Simulation summary

Q: What does r2SCAN+D3(BJ)+SOC give for RbZnInBr6 in P312?
A: The E_form is -1.40 eV/atom.

Task: estimate the DFT-r2SCAN result for Cs3AuI2 in No. 139.
Answer: E_form -1.36 eV/atom

Task: estimate the r2SCAN+rVV10 result for ZrHf2SSe5 in No. 156 (remark: doubtful: it includes the strain energy of another functional's geometry).
Answer: E_form -1.61 eV/atom

Task: estimate the MACE-MPA-0 (machine-learned potential) result for W5Mo4 in C2/m.
Answer: E_form 0.00 eV/atom

Q: What does r2SCAN+rVV10 give for NaCaHgSb in F-43m?
A: The E_form is -0.74 eV/atom.

Q: What does PBEsol+D3(BJ)-ATM give for Sr3PBr3 in No. 221?
A: The E_form is -2.03 eV/atom.

Task: estimate the PET-OMat-S (machine-learned potential) result for B11 TiAu in P4/nmm.
Answer: E_form -0.45 eV/atom

Q: What does r2SCAN+rVV10 give for Be2Zn3Se4Te in R3m (remark: doubtful: it includes the strain energy of another functional's geometry)?
A: The E_form is -0.75 eV/atom.

Task: estimate the BLYP result for RuPtCuAl3 in No. 38.
Answer: E_form -0.55 eV/atom

Q: What does SCAN give for ZrPdAuZn in No. 216 (remark: doubtful: it includes the strain energy of another functional's geometry)?
A: The E_form is -0.66 eV/atom.

Q: What does DFT-HSE06 give for Mo2ZnC in P-6m2?
A: The E_form is 0.08 eV/atom.

Task: estimate the DFT-PBEsol result for LaPt2Zn3 in No. 191.
Answer: E_form -0.70 eV/atom

Q: What does DFT-PBEsol give for ZrCr2Mn in No. 216?
A: The E_form is 0.15 eV/atom.

Task: estimate the RPA@r2SCAN result for rock-salt CsBr.
Answer: E_form -2.13 eV/atom
Experiment gives CsBr (Pm-3m) a formation enthalpy of -97.5 kcal/mol (single crystal, 298 K).

Task: estimate the SCAN result for CaO in No. 63.
Answer: E_form -3.19 eV/atom
Measurements on CaO (NaCl structure, Fm-3m) find a formation enthalpy of -152 kcal/mol, or -3.3 eV/atom.

Task: estimate the rVV10 result for ordered ZrS0.5Se1.5 in No. 164.
Answer: E_form -1.41 eV/atom